crystal & space group & case & functional & result \\
\hline
ZrPtSe2Te2 & Cm & ultrathin sheet, 1 monolayer & r²SCAN+D3(BJ) & heat of formation -0.73 eV per atom \\
ordered CoIn0.2Al0.8 & P4/mmm & - & PET-OMat-S (machine-learned potential) & volume 12.3 Å³/atom \\